Formula, Space group, System, Method, Remark, Result
non-crystalline In-Ga oxide of metal composition In:Ga = 1:1, -, "O atom (of a hydroxyl; neighbours Ga at 1.83 Å (which has 4 O), In at 2.16 Å (6 O), In at 2.26 Å (7 O); H at 1.110 Å; 1.11 Å from the defect) at interstitial H (charge +1; as a hydroxyl; nearest metals Ga at 2.4 Å, Ga at 2.5 Å, In at 2.6 Å, In at 2.6 Å and In at 2.7 Å)", LAK ΔSCF on r2SCAN geometries, "a learned potential made the glass; without the cell's charged background, about 0.2 eV higher per unit of positive charge", O 1s core-level binding energy shift relative to the O average in the defect-free film 0.84 eV
bare hexagonal La2O3(0001), -, "surface O atom (bonded to 4 La; 0.9 Å below the adsorbate-free surface's top heavy atom) beside reacted SiMe3Cl (split into C3H9Si (on O) and Cl (on La)), coverage 0.83 per nm²", HSE06 ΔSCF on r2SCAN+rVV10 geometries, "its lab check passed, but had no case like this; the substrate's O line converged slowly; other products may be lower; a little less sure, as it converged slowly", O 1s chemical shift referenced to the substrate's own O 1s line -0.07 eV
alpha-Al2O3, R-3c, "C on Al's site next to Hf on Al's site, charge +2, atom: O with 1 C at 1.30 Å and 1 Al at 2.01 Å, 1.3 Å from the defect", HSE06 ΔSCF on r2SCAN geometries, such values missed their lab check, O 1s BE shift vs. pristine crystal 3.15 eV
amorphous In-Ga-Zn oxide (In:Ga:Zn = 4:1:1), -, "O atom (neighbours Ga at 1.85 Å (which has 4 O), Zn at 1.92 Å (5 O), In at 2.17 Å (6 O)), defect-free, quenched sample 6", r2SCAN ΔSCF, not checked against measurements; a learned potential made the glass, O 1s core-level binding energy shift relative to the O average in the defect-free film 0.36 eV
all-amorphous Al2O3-on-InGaZn4O7 stack, -, "O atom (bonded to 1 H at 0.97 Å, 1 Al at 1.88 Å and 1 Zn at 1.92 Å; bonded to the added H; 0.3 Å into the amorphous Al2O3 from the interface) at an O vacancy with added 2 H (charge +4; 0.3 Å into the amorphous InGaZn4O7 from the interface) in a stack", r2SCAN ΔSCF on HSE06 geometries, atoms' shifts narrowly missed their lab check; one small model of the interface; includes a wider rearrangement of the stack; an unsure alignment; atoms move off their sites; the passivant doesn't stay bonded at the defect, E_B − ⟨E_B⟩ for O 1s (average taken inside the amorphous Al2O3 without the defect) 2.41 eV
(101) face of alpha-cristobalite (SiO2) bearing 4.9 NH2 groups per square nanometer, -, "O atom (bonded to N of the surface) of reacted O3 (split into H2NO (with NH2 from the slab, with no bond to the surface) and O2 (on Si)), coverage 0.61 per nm²", PBEsol ΔSCF on r2SCAN+rVV10 geometries, "not checked against measurements; one of several forms of this termination; the surface is metastable, as it has a lower form; other products may be lower; less sure, as electrons probably drifted into a level that the hole pulls down", chemical shift ΔE_b of the oxygen 1s binding energy relative to oxygen bonded to oxygen in O3 vapour -4.06 eV
SiO2 on (1-100) GaN, -, O atom (bonded to 1 Si at 1.60 Å and 1 Ga at 1.83 Å with an angle of 124°; 3.6 Å from the defect's centre; 0.7 Å into the amorphous SiO2 from the interface) at an N vacancy with added 2 H (charge +1; 0.3 Å into the amorphous SiO2 from the interface) in a stack, PBEsol ΔSCF on HSE06 geometries, atoms' shifts narrowly missed their lab check; one small model of the interface; atoms move off their sites; a lower structure may be missing, "O 1s chemical shift relative to the same atom in the absence of the defect 0.40 eV; initial-state part of the defect-induced O 1s BE shift (same atom, with vs. without the defect) 0.48 eV; final-state contribution to the O 1s core-level shift relative to the same atom without the defect -0.08 eV"
amorphous phase of In-Ga-Zn-O with 1:1:2 cation stoichiometry, -, "O atom (of a hydroxyl; neighbours Zn at 2.08 Å (which has 5 O), In at 2.10 Å (5 O), Zn at 2.22 Å (4 O); H at 1.016 Å; 1.02 Å from the defect) at interstitial H (charge -1; as a hydroxyl; nearest metals Zn at 2.2 Å, In at 2.4 Å, Zn at 2.4 Å, Zn at 2.7 Å and Zn at 3.0 Å)", HSE06 ΔSCF on r2SCAN geometries, "a learned potential made the glass; it may ionize in a larger cell; metals trap two of the electrons, and in HSE06 such forms are almost never as stable as charge +1; without the cell's charged background, about 0.2 eV higher per unit of positive charge", O 1s core-level binding energy shift relative to the O average in the defect-free film 0.10 eV
amorphous phase of In-Ga-Zn-O with 10:1:1 cation stoichiometry, -, O atom (of those within 4 Å) whose 1s level changes most at an O vacancy (charge +2), r2SCAN ΔSCF, "not checked against measurements; a learned potential made the glass; without the cell's charged background, about 0.2 eV higher per unit of positive charge; some sites aren't minima in HSE06; some sites include a lasting rearrangement of the glass", "mean O 1s core-level binding-energy shift over 33 sites (relative to the O mean in the defect-free film) 0.28 eV; O 1s binding energy minus its mean over O atoms in the defect-free film, lowest of 33 sites -1.05 eV; O 1s core-level shift (CLS) from the mean O 1s BE of the defect-free film, maximum across 33 sites 1.12 eV; mean O 1s core-level binding-energy shift over the 3 sites bonded to 2 In, 1 Ga and 1 Zn (relative to the O mean in the defect-free film) 0.44 eV; O 1s ⟨ΔE_b⟩ over the 6 sites with bonds to 3 In (zero at the mean O binding energy of the film without defects) 0.09 eV; O 1s core-level binding energy shift relative to the O average in the defect-free film, averaged over the 8 sites bonded to 3 In and 1 Zn 0.36 eV"
clean (-111)-oriented monoclinic ZrO2 surface, -, "O atom (bonded to C, and to Zr of the surface) of intact adsorbed CF3COOH, coverage 0.75 per nm²", HSE06 ΔSCF on r2SCAN+rVV10 geometries, "not checked against measurements; at best metastable, as a reacted form is lower; a bond of the surface opens", chemical shift ΔE_b of the oxygen 1s binding energy relative to oxygen bonded to carbon in CF3COOH vapour -3.05 eV
SiO2 on Si0.75Ge0.25(001) strained to Si, -, O atom (bonded to 2 Si at 1.62 to 1.63 Å with an angle of 147°; 2.3 Å from the defect's centre; 4.5 Å into the amorphous SiO2 from the interface) at an O vacancy (charge 0; 5.6 Å into the amorphous SiO2 from the interface) in a stack, r2SCAN ΔSCF on HSE06 geometries, atoms' shifts narrowly missed their lab check; one small model of the interface; the alloy is an ordered stand-in, E_B − ⟨E_B⟩ for O 1s (average taken inside the amorphous SiO2 without the defect) -0.31 eV
amorphous Ga2O3 (a-Ga2O3), -, "O atom (neighbours Ga at 1.85 Å (which has 4 O), Ga at 1.89 Å (4 O), Ga at 2.07 Å (5 O); 2.68 Å from the defect) at interstitial H (charge -1; as H on metal; nearest metals Ga at 1.6 Å, Ga at 2.3 Å, Ga at 3.0 Å, Ga at 3.1 Å and Ga at 3.2 Å)", LAK ΔSCF on r2SCAN geometries, "not checked against measurements; a learned potential made the glass; usually not the lowest form at this charge; without the cell's charged background, about 0.2 eV higher per unit of positive charge", O 1s core-level binding energy shift relative to the O average in the defect-free film -0.28 eV
SiO2-on-silicon system with (110) substrate orientation, -, O atom (bonded to 2 Si at 1.61 to 1.63 Å with an angle of 150°; 2.5 Å from the defect's centre; 0.2 Å into the amorphous SiO2 from the interface) at interstitial H (charge +1; 1.3 Å into the Si from the interface) in a stack, HSE06 ΔSCF, atoms' shifts narrowly missed their lab check; one small model of the interface, E_B − ⟨E_B⟩ for O 1s (average taken inside the amorphous SiO2 without the defect) -0.07 eV
amorphous HfO2 between Ti3AlC(001) electrodes, -, O atom (bonded to 3 Hf at 1.99 to 2.04 Å; 2.5 Å from the defect's centre; 4.7 Å into the amorphous HfO2 from the electrode's outer plane) at an O vacancy (3.8 Å into the amorphous HfO2 from the electrode's outer plane) in a stack, PBEsol ΔSCF on r2SCAN geometries, atoms' shifts narrowly missed their lab check; one small model of the interface; the stack's own moments are left out, "O 1s chemical shift relative to the same atom in the absence of the defect -0.15 eV; initial-state part of the defect-induced O 1s BE shift (same atom, with vs. without the defect) 0.02 eV; final-state contribution to the O 1s core-level shift relative to the same atom without the defect -0.17 eV"
amorphous Ga-Zn oxide (Ga:Zn = 1:2), -, "O atom (neighbours Zn at 1.95 Å (which has 3 O), Zn at 1.99 Å (4 O), Ga at 2.06 Å (5 O), Zn at 2.11 Å (5 O); 2.63 Å from the defect) at an O vacancy (charge +2; the missing O was bonded to 4 Zn; nearest metals Zn at 2.2 Å, Zn at 2.6 Å, Zn at 2.8 Å, Ga at 3.1 Å and Zn at 3.3 Å)", LAK ΔSCF on r2SCAN geometries, "not checked against measurements; a learned potential made the glass; includes a lasting rearrangement of the glass; without the cell's charged background, about 0.2 eV higher per unit of positive charge", O 1s core-level binding energy shift relative to the O average in the defect-free film 0.05 eV
"hydroxyl-terminated monoclinic HfO2 (-111) (terminal OH: 2.3 nm⁻², bridging OH: 2.3 nm⁻², H2O: 2.3 nm⁻²)", -, "O atom (bonded to Ru, and to Hf of the surface) of intact adsorbed RuO4, coverage 0.76 per nm²", PBEsol ΔSCF on r2SCAN+rVV10 geometries, "not checked against measurements; a bond of the surface opens; less sure, as electrons probably drifted into a level that the hole pulls down", chemical shift ΔE_b of the oxygen 1s binding energy relative to oxygen bonded to ruthenium in RuO4 vapour -4.10 eV
Hf0.5Zr0.5O2 on Si(001) with an interfacial SiO2 layer, -, O atom (bonded to 2 Si at 1.63 Å with an angle of 167°; 4.5 Å from the defect's centre; 0.1 Å into the Si from the Si/SiO2 interface at the channel's lower face) at an O vacancy (charge 0; 1.7 Å into the amorphous SiO2 from the SiO2/Hf0.5Zr0.5O2 interface nearest the channel's lower face) in a stack, HSE06 ΔSCF, atoms' shifts narrowly missed their lab check; one small model of the interface; includes this model's interface dipole, O 1s CLS vs. the average BE in the interior of the defect-free a-SiO2 layer atop the channel -1.02 eV
Al2O3 on gallium-terminated (001) GaAs, -, O atom (bonded to 1 Al at 1.78 Å and 2 Ga at 1.87 to 2.08 Å; 2.1 Å from the defect's centre; 0.4 Å into the amorphous Al2O3 from the interface) at a Ga dangling bond (backed by two As and one O) (charge -1; 0.1 Å into the GaAs from the interface) in a stack, PBEsol ΔSCF on HSE06 geometries, atoms' shifts narrowly missed their lab check; one small model of the interface, "O 1s chemical shift relative to the same atom in the absence of the defect -0.94 eV; initial-state part of the defect-induced O 1s BE shift (same atom, with vs. without the defect) -0.77 eV; final-state contribution to the O 1s core-level shift relative to the same atom without the defect -0.17 eV"
non-crystalline In-Zn oxide of metal composition In:Zn = 1:5, -, "O atom (of a hydroxyl; neighbours Zn at 1.96 Å (which has 3 O), Zn at 2.02 Å (4 O), Zn at 2.04 Å (4 O); H at 1.026 Å; 1.03 Å from the defect) at an O vacancy holding two H (charge +2; as one H on metal and a hydroxyl; the missing O was bonded to 4 Zn; nearest metals Zn at 1.7 Å, Zn at 2.0 Å, Zn at 2.2 Å, Zn at 2.6 Å and In at 3.1 Å)", r2SCAN ΔSCF, "a learned potential made the glass; includes a lasting rearrangement of the glass; without the cell's charged background, about 0.2 eV higher per unit of positive charge", O 1s core-level binding energy shift relative to the O average in the defect-free film 1.16 eV
amorphous phase of In-Ga-Zn-O with 5:1:6 cation stoichiometry, -, "O atom (neighbours Zn at 2.01 Å (which has 4 O), Zn at 2.03 Å (4 O), In at 2.04 Å (5 O), In at 2.18 Å (6 O)), defect-free, quenched sample 7", HSE06 ΔSCF on r2SCAN geometries, not checked against measurements; a learned potential made the glass, O 1s core-level binding energy shift relative to the O average in the defect-free film 0.17 eV
melt-quenched amorphous InGaZnO4 (quench rate 3 K/ps), -, "O atom (neighbours Ga at 1.93 Å (which has 4 O), Zn at 1.93 Å (4 O), In at 2.10 Å (5 O), Zn at 2.34 Å (5 O); H at 2.04 Å; 1.78 Å from the defect) at an O vacancy with one H 3.7 Å away (charge -1; as H on metal; the missing O was bonded to 1 In, 1 Ga and 2 Zn; the metals nearest to the vacant site are Ga at 1.2 Å, Ga at 1.7 Å, Ga at 2.8 Å, Zn at 3.0 Å and In at 3.3 Å)", LAK ΔSCF on r2SCAN geometries, "not checked against measurements; a learned potential made the glass; it may ionize in a larger cell; metals trap two of the electrons, and in HSE06 such forms are almost never as stable as charge +1; without the cell's charged background, about 0.2 eV higher per unit of positive charge", O 1s core-level binding energy shift relative to the O average in the defect-free film -0.80 eV
all-amorphous ZrO2-on-Al2O3 stack, -, O atom (bonded to 3 Zr at 2.08 to 2.19 Å; 2.8 Å from the defect's centre; 4.0 Å into the amorphous ZrO2 from the interface) at an O vacancy (charge +2; 5.5 Å into the amorphous ZrO2 from the interface) in a stack, HSE06 ΔSCF, atoms' shifts narrowly missed their lab check; one small model of the interface; includes a wider rearrangement of the stack, E_B − ⟨E_B⟩ for O 1s (average taken inside the amorphous ZrO2 without the defect) 0.12 eV
non-crystalline In-Ga oxide of metal composition In:Ga = 1:5, -, "O atom (neighbours Ga at 1.88 Å (which has 5 O), Ga at 1.88 Å (5 O), Ga at 1.97 Å (5 O)), defect-free, quenched sample 4", HSE06 ΔSCF on r2SCAN geometries, not checked against measurements; a learned potential made the glass, O 1s core-level binding energy shift relative to the O average in the defect-free film -0.24 eV
all-amorphous HfO2-on-SiO2 stack, -, O atom (bonded to 1 O at 1.44 Å and 2 Hf at 2.14 Å; 2.5 Å from the defect's centre; 1.0 Å into the amorphous HfO2 from the interface) at interstitial O (charge 0; 0.7 Å into the amorphous SiO2 from the interface) in a stack, HSE06 ΔSCF, atoms' shifts narrowly missed their lab check; one small model of the interface; includes a wider rearrangement of the stack; atoms move off their sites, O 1s chemical shift relative to the same atom in the absence of the defect 1.84 eV